HSE06 ΔSCF on r²SCAN geometries gives an In atom (neighbours O at 2.11, 2.12, 2.16, 2.18, 2.30 and 2.41 Å; nearest metal Ga at 3.00 Å; 2.46 Å from the defect) at interstitial H (charge +1; as a hydroxyl; nearest metals Zn at 2.3 Å, Zn at 2.5 Å, In at 2.5 Å, In at 2.6 Å and In at 2.8 Å) in amorphous InGaZnO4 (remark: not checked against measurements; a learned potential made the glass; without the cell's charged background, about 0.2 eV higher per unit of positive charge) an EB(In 3d) − ⟨EB(In 3d, defect-free film)⟩ of -0.24 eV.